DFT results

Compound  System  Theory  Remark  Result
NiCl2 + N2H4 → Ni(NH2)2Cl2 (gas phase, oxidative addition)  -  ωB97X-D3(BJ) (ωB97X-V for some structures)  spin-contaminated; a species has a lower, rearranged form; the path may end in a higher isomer of the product  entropy change of the reaction at 298 K and 1 bar -164.1 J/(mol K); zero-point energy correction to the reaction enthalpy -8.0 kJ mol⁻¹
adsorbate-free Al(111)  C atom (in C2H4; bonded to 2 H and C, and to Al of the surface; one of 2 alike) of the adsorbed product of the step Et* → CH2=CH2* + H* (earlier: Et is adsorbed alone), areal coverage of 0.91 per square nanometer  PBEsol ΔSCF on r2SCAN+rVV10 geometries  its lab check passed, but had no case like this; the product may have lower forms  C 1s core-level binding energy (CLBE, Fermi-level reference, aligned to one measured peak) 283.29 eV